Simulation summary

Ca2MgGa4Al3 intermetallic [No. 115] by DFT-r2SCAN => ΔHf -0.38 eV per atom
ZrPt2Al4 intermetallic [No. 62] by DFT-r2SCAN => ΔHf -0.98 eV per atom
C3Ca2K2O9 [No. 146] by DFT-r2SCAN => ΔHf -2.25 eV per atom
LaPd4CuSn2 [R-3m] by DFT-r2SCAN => ΔHf -0.61 eV per atom
Y3CoNi3 [C2/m] by DFT-r2SCAN => ΔHf -0.27 eV per atom
C13H16O4S [No. 4] by r2SCAN+rVV10 => ΔHf -0.20 eV per atom
Fe2ZnAl intermetallic [No. 65] by DFT-r2SCAN => ΔHf -0.12 eV per atom
Ni3Pt4Ga intermetallic [No. 139] by DFT-r2SCAN => ΔHf -0.29 eV per atom